Computed values

Formula & Symmetry & Theory & Result \\
\hline
AuZr$_{3}$S & Cmcm, #63 & DFT-r2SCAN & Zr 4d partial density of states at the Fermi level per eV per Zr atom 1.17; Au 5d partial density of states at the Fermi level per eV per Au atom 0.20; S 3p partial density of states at the Fermi level per eV per S atom 0.039 \\
RhRu$_{4}$FeTi$_{2}$B$_{2}$ & P2/m, #10 & DFT-r2SCAN & Ti 3d partial density of states at the Fermi level per eV per Ti atom 0.39; Fe 3d partial density of states at the Fermi level per eV per Fe atom 0.32; Ru 4d partial density of states at the Fermi level per eV per Ru atom 0.43; Rh 4d partial density of states at the Fermi level per eV per Rh atom 0.32; B 2p partial density of states at the Fermi level per eV per B atom 0.086 \\